{"compound": "an O vacancy near the interface of SiO2 on Si(001)", "system": "3.9 Å into the amorphous SiO2 from interface 2, at a site bonded to 2 Si", "method": "TASK", "remark": "one site in one model; shallow levels aren't counted", "stable charge across the gap of Si [e]": 0.00}